Simulation summary

| Formula | Symmetry | Functional | Result |
|---|---|---|---|
| Pb2CaS3 | I4/mmm, no. 139 | PET-OMAD-S (machine-learned potential) | Hill-averaged shear modulus G_H 26.47 GPa; Young's modulus (Voigt–Reuss–Hill average) 68.30 GPa; elastic stiffness c11 91.93 GPa; elastic stiffness c12 55.23 GPa; elastic stiffness c13 16.48 GPa; elastic stiffness c33 128.6 GPa |
| AlNi2 | I4/mmm, no. 139 | SevenNet-l3i5 (machine-learned potential) | Hill-averaged shear modulus G_H 57.62 GPa; Young's modulus (Voigt–Reuss–Hill average) 157.7 GPa; elastic stiffness c11 246.6 GPa; elastic stiffness c12 154.9 GPa; elastic stiffness c13 193.2 GPa; elastic stiffness c33 225.3 GPa |
| Mn3Nb5 | P4/mmm, no. 123 | PET-OMat-S (machine-learned potential) | Hill-averaged shear modulus G_H 68.15 GPa; Young's modulus (Voigt–Reuss–Hill average) 182.5 GPa; elastic stiffness c11 314.9 GPa; elastic stiffness c12 114.7 GPa; elastic stiffness c13 138.3 GPa; elastic stiffness c33 289.1 GPa |
| SnPt5Mg | P4/mmm, no. 123 | PET-OMat-S (machine-learned potential) | Hill-averaged shear modulus G_H 60.86 GPa; Young's modulus (Voigt–Reuss–Hill average) 162.1 GPa; elastic stiffness c11 216.2 GPa; elastic stiffness c12 136.6 GPa; elastic stiffness c13 129.7 GPa; elastic stiffness c33 218.0 GPa |
| Ni3Pt3Hf2 | Pmmm, no. 47 | MACE-MPA-0 (machine-learned potential) | Hill-averaged shear modulus G_H 109.3 GPa; Young's modulus (Voigt–Reuss–Hill average) 281.2 GPa; VRH Poisson's ratio 0.286; v_L (polycrystal) 4.816 km s⁻¹; S-wave velocity of the polycrystalline material 2.635 km s⁻¹; Debye temperature from elastic constants 356.7 K |
| Pt2MnZr | P4/mmm, no. 123 | PET-OMat-S (machine-learned potential) | Hill-averaged shear modulus G_H 78.83 GPa; Young's modulus (Voigt–Reuss–Hill average) 196.8 GPa; elastic stiffness c11 181.9 GPa; elastic stiffness c12 74.26 GPa; elastic stiffness c13 108.4 GPa; elastic stiffness c33 264.8 GPa |
| AlInZnTe4 | I-4, no. 82 | PET-OMAD-S (machine-learned potential) | Hill-averaged shear modulus G_H 17.57 GPa; Young's modulus (Voigt–Reuss–Hill average) 43.88 GPa; elastic stiffness c11 43.66 GPa; elastic stiffness c12 17.77 GPa; elastic stiffness c13 23.75 GPa; elastic stiffness c33 45.06 GPa |
| AgAuBa | C2/m, no. 12 | SevenNet-l3i5 (machine-learned potential) | Hill-averaged shear modulus G_H 14.59 GPa; Young's modulus (Voigt–Reuss–Hill average) 39.05 GPa; VRH Poisson's ratio 0.338; v_L (polycrystal) 2.702 km s⁻¹; S-wave velocity of the polycrystalline material 1.337 km s⁻¹; Debye temperature from elastic constants 143.8 K |